Computed values

Calculations on Ac₄P₃S [Cmmm] with r2SCAN+rVV10 yield a shear modulus of 44 GPa and a Young's modulus of 110 GPa.
With GGA-PBEsol, we obtain for Er2Ru3Si5 [Ibam] a resistivity at 300 K of a square wire 8 nm wide of 168.1 μΩ cm.